Simulation summary

## Bi6 Mo1 O18 Ti3 [P1]
r²SCAN results
shear modulus: 49.2 GPa
Young's modulus E: 120 GPa
negative ratio of transverse to axial strain: 0.22
calculated density: 8.04 g/cm^3
bulk modulus B: 70.8 GPa
universal anisotropic index: 0.69

## Ce1 Li2 Sc1 Se4 [P2/m]
r²SCAN results
energy above the ground-state hull: 29 meV/atom
cohesive energy per atom: 4.51 eV atom⁻¹
calculated density: 4.63 g/cm^3

## Rh1 Sc2 Si3 [P6_3/mmc]
r²SCAN results
bare Drude plasma energy: 2.82 eV
minimum Drude plasma frequency over polarization directions: 2.69 eV
energy of the lowest plasmon mode: 17.90 eV
percentage of solar radiation absorbed by an opaque slab: 47 %
fraction of daylight transmitted by a 10-nm-thick film: 22 %
hyperbolic window width: 0.00 eV

## Al2 C1 Ni1 Ti3 [Fd-3m]
r²SCAN results
average QTAIM charge of Ti: 1.37 e
average QTAIM charge of Ni: -3.23 e
average QTAIM charge of Al: 0.66 e
average QTAIM charge of C: -2.20 e

## Ag5 Au1 F8 [I-4]
r²SCAN results
calculated lowest direct bandgap including spin-orbit interaction: 0.54 eV

## Cu4 Ni2 Sc1 [I4/mmm]
r²SCAN results
L* (CIELAB colour): 80
CIELAB a*: 3
b* value: 4
C*_ab: 5

## As1 La5 Pt2 [I4/mcm]
r²SCAN results
wavelength of the reflectance dip: 480 nm
R_min at the reflectivity dip: 32 %

## Ba1 Cl10 Pb4 [R-3m]
r2SCAN+rVV10 results
average volume per atom: 28.9 Å³ per atom

## AuGeAs [C2]
r²SCAN results
As 4s orbital occupancy per atom: 1.7
As 4s-band center vs. VBM (occupied states): -11.33 eV
As 4p orbital occupancy per atom: 3.5
As 4p-band center vs. VBM (occupied states): -3.67 eV

## Ag5 Al7 [Pmm2]
r²SCAN results
remark: metallic, and in good metals electrons carry most of the heat
B/G: 3.34
longitudinal sound velocity: 4.78 km/s
transverse sound velocity: 2.21 km/s
average acoustic velocity: 2.49 km/s
Debye temperature: 292 K
glass limit of κ_lat: 0.79 W/m·K

## BaCu3Zn2 [Cmcm]
r²SCAN results
hyperbolic window width: 0.00 eV
mean imaginary dielectric constant ε₂ due to interband transitions at wavelengths of 800 to 2500 nm: 49

## TiV2Sb [P42/mmc]
r²SCAN results
electronic density of states N(E_F) with SO coupling: 0.71 per eV per atom

## Mn5 Ni1 O12 [C2/m]
r2SCAN+U+rVV10 results
elastic stiffness C46: -5.3 GPa

## Al2 As2 Cs1 O7 Rb1 [Imm2]
r²SCAN results
conduction-band effective mass along a: 0.82 mₑ
m_e* along b: 1.2 mₑ
electron mass parallel to the c-axis: 2.4 mₑ

## CsAgBiBr5 [C2/c]
r2SCAN+rVV10 results
average Bader volume per Cs atom: 39.2 Å3
average Bader volume per Ag atom: 25.3 Å3
average Bader volume per Bi atom: 22.2 Å3
average Bader volume per Br atom: 40.5 Å3

## F6 In1 Ta1 [R-3m]
r²SCAN results
electron effective mass m*: 6.20 mₑ